Calculated properties

amorphous 3:1:2 indium-gallium-zinc oxide, H atom (neighbours In at 2.40 Å (which has 5 O); nearest O at 2.40 and 2.58 Å) with the most spin in its sphere at interstitial H (charge 0; as H on metal; nearest metals In at 2.4 Å, Zn at 2.7 Å, Zn at 2.8 Å, Zn at 3.0 Å and In at 3.1 Å) by LAK on r²SCAN geometries (remark: a learned potential made the glass; the structure isn't a minimum in HSE06; this form is never the stable one in HSE06) => isotropic ¹H hyperfine coupling 1298 MHz, principal ¹H hyperfine value (smallest in size) 1295 MHz, principal ¹H hyperfine value (middle in size) 1299 MHz, principal ¹H hyperfine value (largest in size) 1301 MHz
amorphous 1:3:2 indium-gallium-zinc oxide, H atom (neighbours Ga at 1.55 Å (which has 3 O); nearest O at 2.58 and 2.84 Å) at an O vacancy holding one H (charge 0; as H on metal; the missing O was bonded to 3 Ga; nearest metals Ga at 1.7 Å, Ga at 2.0 Å, Ga at 2.1 Å, Ga at 3.4 Å and Ga at 3.6 Å) by r²SCAN (remark: not checked against measurements; a learned potential made the glass; this form is never the stable one in HSE06) => isotropic ¹H hyperfine coupling 66 MHz, principal ¹H hyperfine value (smallest in size) 59.3 MHz, principal ¹H hyperfine value (middle in size) 59.6 MHz, principal ¹H hyperfine value (largest in size) 79.0 MHz
amorphous In-Ga-Zn oxide (In:Ga:Zn = 1:1:2), H atom (neighbours Zn at 1.64 Å (which has 3 O), Zn at 1.84 Å (4 O); nearest O at 2.31 and 2.56 Å) at an O vacancy holding one H (charge 0; as H on metal; the missing O was bonded to 1 In, 1 Ga and 2 Zn; nearest metals In at 2.0 Å, In at 2.0 Å, Zn at 2.1 Å, Ga at 2.6 Å and Zn at 3.3 Å) by LAK on r²SCAN geometries (remark: not checked against measurements; a learned potential made the glass; it may ionize in a larger cell; this form is never the stable one in HSE06) => isotropic ¹H hyperfine coupling 11.3 MHz, principal ¹H hyperfine value (smallest in size) 10.4 MHz, principal ¹H hyperfine value (middle in size) 10.9 MHz, principal ¹H hyperfine value (largest in size) 12.6 MHz
amorphous In-Zn mixed oxide with a molar In-to-Zn ratio of 1:2, H atom (neighbours Zn at 1.66 Å (which has 4 O), Zn at 1.78 Å (3 O); nearest O at 2.28 and 2.42 Å) at interstitial H (charge 0; as H on metal; nearest metals Zn at 1.7 Å, Zn at 1.8 Å, In at 2.8 Å, Zn at 2.9 Å and Zn at 3.3 Å) by HSE06 on r²SCAN geometries (remark: a learned potential made the glass; the structure isn't a minimum in HSE06; this form is never the stable one in HSE06) => isotropic ¹H hyperfine coupling 631 MHz, principal ¹H hyperfine value (smallest in size) 629 MHz, principal ¹H hyperfine value (middle in size) 631 MHz, principal ¹H hyperfine value (largest in size) 633 MHz
non-crystalline InGaZnO₄, H atom (neighbours Zn at 1.73 Å (which has 4 O), Zn at 1.76 Å (4 O), In at 2.35 Å (5 O); nearest O at 2.26 and 2.33 Å) with the most spin in its sphere at interstitial H (charge 0; as H on metal; nearest metals Zn at 1.7 Å, Zn at 1.8 Å, In at 2.4 Å, Zn at 2.5 Å and In at 3.2 Å) by LAK on r²SCAN geometries (remark: a learned potential made the glass; this form is never the stable one in HSE06) => isotropic ¹H hyperfine coupling 716 MHz, principal ¹H hyperfine value (smallest in size) 714 MHz, principal ¹H hyperfine value (middle in size) 717 MHz, principal ¹H hyperfine value (largest in size) 718 MHz
amorphous In-Ga mixed oxide with a molar In-to-Ga ratio of 3:1, H atom (neighbours Ga at 1.66 Å (which has 3 O), In at 1.96 Å (5 O); nearest O at 2.71 and 2.72 Å) at an O vacancy holding one H (charge 0; as H on metal; the missing O was bonded to 2 In and 2 Ga; nearest metals Ga at 2.0 Å, In at 2.3 Å, Ga at 2.4 Å, In at 2.4 Å and Ga at 3.4 Å) by r²SCAN (remark: not checked against measurements; a learned potential made the glass; it may ionize in a larger cell; this form is never the stable one in HSE06) => isotropic ¹H hyperfine coupling 2.5 MHz, principal ¹H hyperfine value (smallest in size) 1.8 MHz, principal ¹H hyperfine value (middle in size) 2.0 MHz, principal ¹H hyperfine value (largest in size) 3.7 MHz
amorphous In-Ga oxide (In:Ga = 1:5), H atom (neighbours Ga at 1.64 Å (which has 4 O), Ga at 1.83 Å (4 O); nearest O at 2.41 and 2.60 Å) at an O vacancy holding one H (charge 0; as H on metal; the missing O was bonded to 3 Ga; nearest metals Ga at 1.7 Å, Ga at 1.9 Å, Ga at 2.2 Å, In at 3.1 Å and Ga at 3.4 Å) by r²SCAN (remark: not checked against measurements; a learned potential made the glass; this form is never the stable one in HSE06) => isotropic ¹H hyperfine coupling 13.1 MHz, principal ¹H hyperfine value (smallest in size) 11.4 MHz, principal ¹H hyperfine value (middle in size) 12.2 MHz, principal ¹H hyperfine value (largest in size) 15.8 MHz
amorphous Ga-Zn mixed oxide with a molar Ga-to-Zn ratio of 5:1, H atom (nearest O at 0.989 and 2.92 Å; its O has Ga at 1.90 Å (which has 5 O), Ga at 1.96 Å (4 O)) at an O vacancy holding two H (charge +1; as one H on metal and a hydroxyl; the missing O was bonded to 3 Ga; nearest metals Ga at 1.8 Å, Ga at 1.9 Å, Ga at 2.3 Å, Zn at 2.8 Å and Ga at 3.0 Å) by LAK on r²SCAN geometries (remark: not checked against measurements; a learned potential made the glass; this form is never the stable one in HSE06) => isotropic ¹H hyperfine coupling -19 MHz, principal ¹H hyperfine value (smallest in size) 29.7 MHz, principal ¹H hyperfine value (middle in size) -41.3 MHz, principal ¹H hyperfine value (largest in size) -45.4 MHz
amorphous 5:1:6 indium-gallium-zinc oxide, H atom (neighbours Zn at 1.75 Å (which has 3 O), Zn at 1.87 Å (4 O), In at 2.24 Å (3 O); nearest O at 2.48 and 2.60 Å) at an O vacancy holding one H (charge 0; as H on metal; the missing O was bonded to 2 In and 2 Zn; nearest metals Zn at 1.9 Å, Zn at 2.1 Å, In at 2.1 Å, In at 2.3 Å and In at 3.7 Å) by HSE06 on r²SCAN geometries (remark: not checked against measurements; a learned potential made the glass; this form is never the stable one in HSE06) => isotropic ¹H hyperfine coupling 322 MHz, principal ¹H hyperfine value (smallest in size) 317 MHz, principal ¹H hyperfine value (middle in size) 320 MHz, principal ¹H hyperfine value (largest in size) 328 MHz
amorphous 1:3:6 indium-gallium-zinc oxide, H atom (neighbours Zn at 1.79 Å (which has 5 O); nearest O at 2.39 and 2.60 Å) with the most spin in its sphere at interstitial H (charge 0; as H on metal; nearest metals Zn at 1.8 Å, Ga at 2.8 Å, Zn at 2.9 Å, Zn at 3.0 Å and Zn at 3.2 Å) by LAK on r²SCAN geometries (remark: a learned potential made the glass; the structure isn't a minimum in HSE06; this form is never the stable one in HSE06) => isotropic ¹H hyperfine coupling 1140 MHz, principal ¹H hyperfine value (smallest in size) 1138 MHz, principal ¹H hyperfine value (middle in size) 1140 MHz, principal ¹H hyperfine value (largest in size) 1142 MHz
amorphous 1:2:1 indium-gallium-zinc oxide, H atom (neighbours Zn at 1.86 Å (which has 3 O), In at 2.09 Å (5 O); nearest O at 2.67 and 2.71 Å; H at 0.930 Å) at an O vacancy holding two H (charge +1; as H2; the missing O was bonded to 2 In, 1 Ga and 1 Zn; nearest metals Zn at 2.3 Å, In at 2.3 Å, In at 2.5 Å, Ga at 2.5 Å and In at 3.3 Å) by LAK on r²SCAN geometries (remark: not checked against measurements; a learned potential made the glass; this form is never the stable one in HSE06) => isotropic ¹H hyperfine coupling 227 MHz, principal ¹H hyperfine value (smallest in size) 213 MHz, principal ¹H hyperfine value (middle in size) 219 MHz, principal ¹H hyperfine value (largest in size) 249 MHz
amorphous In-Zn mixed oxide with a molar In-to-Zn ratio of 1:1, H atom (neighbours Zn at 1.66 Å (which has 4 O), In at 2.22 Å (5 O); nearest O at 2.16 and 2.45 Å) with the most spin in its sphere at interstitial H (charge 0; as H on metal; nearest metals Zn at 1.7 Å, In at 2.2 Å, Zn at 2.3 Å, In at 2.6 Å and Zn at 2.9 Å) by HSE06 on r²SCAN geometries (remark: a learned potential made the glass; the structure isn't a minimum in HSE06; this form is never the stable one in HSE06) => isotropic ¹H hyperfine coupling 774 MHz, principal ¹H hyperfine value (smallest in size) 771 MHz, principal ¹H hyperfine value (middle in size) 774 MHz, principal ¹H hyperfine value (largest in size) 776 MHz
amorphous In-Ga mixed oxide with a molar In-to-Ga ratio of 2:1, H atom (neighbours In at 2.12 Å (which has 6 O); nearest O at 1.87 and 2.76 Å) with the most spin in its sphere at interstitial H (charge 0; as H on metal; nearest metals In at 2.1 Å, Ga at 2.7 Å, In at 2.8 Å, In at 3.2 Å and Ga at 3.2 Å) by HSE06 on r²SCAN geometries (remark: a learned potential made the glass; the structure isn't a minimum in HSE06; this form is never the stable one in HSE06) => isotropic ¹H hyperfine coupling 984 MHz, principal ¹H hyperfine value (smallest in size) 979 MHz, principal ¹H hyperfine value (middle in size) 983 MHz, principal ¹H hyperfine value (largest in size) 989 MHz
amorphous 2:1:2 indium-gallium-zinc oxide, H atom (neighbours Ga at 1.75 Å (which has 4 O), Ga at 1.87 Å (4 O); nearest O at 2.56 and 2.60 Å) at an O vacancy holding one H (charge 0; as H on metal; the missing O was bonded to 2 In and 1 Ga; nearest metals Ga at 1.6 Å, In at 1.8 Å, In at 3.2 Å, Ga at 3.2 Å and Zn at 3.5 Å) by r²SCAN (remark: not checked against measurements; a learned potential made the glass; this form is never the stable one in HSE06) => isotropic ¹H hyperfine coupling 114 MHz, principal ¹H hyperfine value (smallest in size) 111 MHz, principal ¹H hyperfine value (middle in size) 112 MHz, principal ¹H hyperfine value (largest in size) 120 MHz
amorphous Ga-Zn oxide (Ga:Zn = 1:2), H atom (nearest O at 0.977 and 2.46 Å; its O has Ga at 1.91 Å (which has 4 O), Zn at 1.99 Å (4 O), Zn at 2.46 Å (5 O)) at interstitial H (charge 0; as a hydroxyl; nearest metals Ga at 2.4 Å, Zn at 2.5 Å, Ga at 2.6 Å, Zn at 2.7 Å and Zn at 2.8 Å) by HSE06 on r²SCAN geometries (remark: not checked against measurements; a learned potential made the glass; this form is never the stable one in HSE06) => isotropic ¹H hyperfine coupling -10.2 MHz, principal ¹H hyperfine value (smallest in size) 3.7 MHz, principal ¹H hyperfine value (middle in size) -13.4 MHz, principal ¹H hyperfine value (largest in size) -21.0 MHz
amorphous 3:2:1 indium-gallium-zinc oxide, H atom (neighbours In at 2.02 Å (which has 5 O), In at 2.16 Å (5 O), In at 2.32 Å (4 O); nearest O at 2.53 and 2.81 Å) at an O vacancy holding one H (charge 0; as H on metal; the missing O was bonded to 3 In; nearest metals In at 2.0 Å, In at 2.3 Å, In at 2.5 Å, In at 3.0 Å and In at 3.5 Å) by r²SCAN (remark: not checked against measurements; a learned potential made the glass; it may ionize in a larger cell; this form is never the stable one in HSE06) => isotropic ¹H hyperfine coupling 102 MHz, principal ¹H hyperfine value (smallest in size) 98.0 MHz, principal ¹H hyperfine value (middle in size) 98.0 MHz, principal ¹H hyperfine value (largest in size) 110 MHz